rev-vdW-DF2 predicts that the TaN(10-11) surface reaction (CH3)3CNH2* → (CH3)3CNH* + H* (ε phase, N-terminated slab) (remark: this method missed its lab check) has an intrinsic activation energy of the surface step, from the adsorbed reactant of 0.82 eV and an apparent activation energy relative to the gas-phase reactant of -1.14 eV.
ωB97M-V//PBE0-D3(BJ) gives the gas-phase reaction SiCl3(OMe) → SiHCl3 + HCHO (remark: not checked against measurements) a ΔrH(298 K) of 199.6 kJ/mol, a ΔG_rxn at 298 K and 1 bar of 155 kJ/mol, a ΔG_rxn at 500 K and 1 bar of 124 kJ/mol and a ΔG_rxn at 700 K and 1 bar of 92 kJ/mol.